First-principles data

a-InGaZnO4 (6.9 OH/nm²), surface In atom (bonded to 5 O, and to Cl of the adsorbate; 1.2 Å below the adsorbate-free surface's top heavy atom) beside intact adsorbed TaCl5, adsorption density 0.86 nm⁻²; r2SCAN ΔSCF on r2SCAN+rVV10 geometries (remark: its lab check passed, but had no case like this; one small patch, and a learned potential made the glass; the surface is metastable, as it has a lower form; at best metastable, as a reacted form is lower; a bond of the surface opens); In 3d5/2 binding energy shift relative to the substrate peak: 0.46 eV; initial-state contribution to the substrate-referenced indium 3d5/2 binding-energy shift: 0.33 eV; In 3d5/2 final-state shift vs. the substrate line: 0.13 eV
a-SiO2 (4.1 OH/nm²), (1,3-cyclohexadiene)(p-cymene)ruthenium adsorbed on a full inhibitor layer of (dimethylamino)trimethylsilane (bound by SiMe3(NMe2) + H* → SiC3H9* + C2H7N; 2.8 per nm²), less one molecule per cell,, 1.45 nm² supercell, gas pressure 10 Pa; transition-state theory on optB88-vdW//r2SCAN+rVV10 (remark: not checked against measurements; one patch of a glass that a learned potential made; the slab has a lower form; with estimated vibrations); log₁₀ of the equilibrium fractional surface coverage of the undissociated molecule at 250 °C, reactions excluded: -4.3